DFT results

tetragonal HfTaIr$_{6}$ (P4/mmm) / r²SCAN / interband imaginary permittivity ε″ at 0.5 eV: 29 / interband imaginary permittivity ε″ at 0.75 eV: 25 / interband imaginary permittivity ε″ at 1 eV: 25 / interband imaginary permittivity ε″ at 1.25 eV: 36 / interband imaginary permittivity ε″ at 1.5 eV: 23 / interband imaginary permittivity ε″ at 2 eV: 19
Cu3Au2Zn3 (Pmmm) / r²SCAN / interband imaginary permittivity ε″ at 3 eV: 9.8 / interband imaginary permittivity ε″ at 5 eV: 4.7
TbPdGe2 (Immm) / r²SCAN / interband imaginary permittivity ε″ at 0.5 eV: 47 / interband imaginary permittivity ε″ at 0.75 eV: 31 / interband imaginary permittivity ε″ at 1 eV: 21 / interband imaginary permittivity ε″ at 1.25 eV: 25 / interband imaginary permittivity ε″ at 1.5 eV: 24 / interband imaginary permittivity ε″ at 2 eV: 20
tetragonal TaW$_{4}$Si$_{10}$ (I4/mmm) / r²SCAN / interband imaginary permittivity ε″ at 0.5 eV: 12 / interband imaginary permittivity ε″ at 0.75 eV: 9.1 / interband imaginary permittivity ε″ at 1 eV: 11 / interband imaginary permittivity ε″ at 1.25 eV: 8.1 / interband imaginary permittivity ε″ at 1.5 eV: 7.6 / interband imaginary permittivity ε″ at 2 eV: 9.1